First-principles data

monoclinic O2Zr (space group P2_1/c), Ir replacing Zr (IrZr), charge +2, spin 3/2, about C1 symmetry, nucleus: Zr with 7 O at 2.03 to 2.42 Å, 3.4 Å from the atom with the most spin by r²SCAN on HSE06 geometries (remark: hardly checked against measurements for such a metal; the isotropic part lacks core polarization; in a test radical the isotropic part was over 25% off the all-electron value) -> axial ⁹¹Zr hyperfine coupling b (A∥ = a + 2b) -0.80 MHz
HfO4Zr (space group Pc), Ti replacing Hf adjacent to Ga replacing Hf (TiHf–GaHf), polar orthorhombic phase, Hf and Zr in alternate (001) planes, charge 0, spin 1/2, about C1 symmetry, nucleus: Zr with 7 O at 2.03 to 2.25 Å, 2.18 Å from the atom with the most spin by PBEsol on HSE06 geometries (remark: hardly checked against measurements for such a metal; a lower, rearranged state exists; the isotropic part lacks core polarization) -> axial ⁹¹Zr hyperfine coupling b (A∥ = a + 2b) -0.42 MHz